compound  symmetry  method  result
HfTiN2  R-3m  DFT (r2SCAN)  hyperbolic window width ΔE 0.00 eV; C*$_{ab}$ 26; lightness in CIE L*a*b* colour space 89.4; a* -2; color coordinate b* 26; smallest principal plasma frequency ħω_p 6.43 eV
CaMgPd  Pnma  DFT (r2SCAN)  hyperbolic window width ΔE 0.00 eV; C*$_{ab}$ 11; lightness in CIE L*a*b* colour space 87; a* -1; color coordinate b* 11; smallest principal plasma frequency ħω_p 4.21 eV
MgZr3Co8  R3m  DFT (r2SCAN)  hyperbolic window width ΔE 0.00 eV; C*$_{ab}$ 2; lightness in CIE L*a*b* colour space 80.2; a* 2; color coordinate b* 0.0; smallest principal plasma frequency ħω_p 2.65 eV
LaNi$_{2}$Si  R$\bar{3}$m, No. 166  DFT (r2SCAN)  hyperbolic window width ΔE 0.00 eV; C*$_{ab}$ 7; lightness in CIE L*a*b* colour space 79; a* 3; color coordinate b* 7; smallest principal plasma frequency ħω_p 3.20 eV
Co$_{3}$Ni$_{13}$  Amm2, No. 38  r2SCAN+rVV10  hyperbolic window width ΔE 0.00 eV; C*$_{ab}$ 2; lightness in CIE L*a*b* colour space 87; a* -1; color coordinate b* 2; smallest principal plasma frequency ħω_p 6.01 eV
Fe$_{2}$BiO  I4$_{1}$/amd, No. 141  DFT (r2SCAN)  hyperbolic window width ΔE 0.00 eV; C*$_{ab}$ 4; lightness in CIE L*a*b* colour space 80.4; a* 1; color coordinate b* -4; smallest principal plasma frequency ħω_p 1.50 eV
Sc$_{4}$CoNi$_{2}$  R$\bar{3}$m, No. 166  DFT (r2SCAN)  hyperbolic window width ΔE 0.00 eV; C*$_{ab}$ 2; lightness in CIE L*a*b* colour space 71; a* 2; color coordinate b* -1; smallest principal plasma frequency ħω_p 3.29 eV
dihafnium sulfide (Hf$_{2}$S)  Pnnm, No. 58  DFT (r2SCAN)  hyperbolic window width ΔE 0.00 eV; C*$_{ab}$ 1; lightness in CIE L*a*b* colour space 77; a* -1; color coordinate b* 1; smallest principal plasma frequency ħω_p 1.50 eV
Pr$_{3}$NiSn$_{7}$  Amm2, No. 38  DFT (r2SCAN)  hyperbolic window width ΔE 0.00 eV; C*$_{ab}$ 1; lightness in CIE L*a*b* colour space 81.1; a* 1; color coordinate b* 0.0; smallest principal plasma frequency ħω_p 2.53 eV
La$_{2}$CuSb$_{4}$  P$\bar{4}$m2, No. 115  r2SCAN+rVV10  hyperbolic window width ΔE 0.36 eV; C*$_{ab}$ 1; lightness in CIE L*a*b* colour space 69.4; a* 1; color coordinate b* 1; smallest principal plasma frequency ħω_p 1.36 eV
Ac$_{3}$SnSe$_{2}$  P$\bar{3}$m1, No. 164  r2SCAN+rVV10  hyperbolic window width ΔE 0.00 eV; C*$_{ab}$ 1; lightness in CIE L*a*b* colour space 60; a* 0.00; color coordinate b* 1; smallest principal plasma frequency ħω_p 2.54 eV
Ho$_{4}$Ir$_{3}$  R$\bar{3}$m, No. 166  r2SCAN+D4  hyperbolic window width ΔE 0.00 eV; C*$_{ab}$ 10; lightness in CIE L*a*b* colour space 78; a* 0.00; color coordinate b* 10; smallest principal plasma frequency ħω_p 3.86 eV
MnNiSi  Pnma, No. 62  DFT (r2SCAN)  hyperbolic window width ΔE 0.00 eV; C*$_{ab}$ 1; lightness in CIE L*a*b* colour space 77; a* 1; color coordinate b* 1; smallest principal plasma frequency ħω_p 2.87 eV
Hg3SeS2  Imm2  r2SCAN+rVV10  hyperbolic window width ΔE 0.00 eV; C*$_{ab}$ 4; lightness in CIE L*a*b* colour space 61; a* -1; color coordinate b* -4; α$_{sol}$ (flat surface) 72 %
MnFe$_{4}$Ga  P$\bar{3}$m1, No. 164  DFT (r2SCAN)  hyperbolic window width ΔE 0.00 eV; C*$_{ab}$ 6; lightness in CIE L*a*b* colour space 78; a* 3; color coordinate b* 5; smallest principal plasma frequency ħω_p 4.89 eV
VCu  P4/nmm, No. 129  DFT (r2SCAN)  hyperbolic window width ΔE 0.00 eV; C*$_{ab}$ 1; lightness in CIE L*a*b* colour space 81; a* 0.00; color coordinate b* 1; smallest principal plasma frequency ħω_p 2.87 eV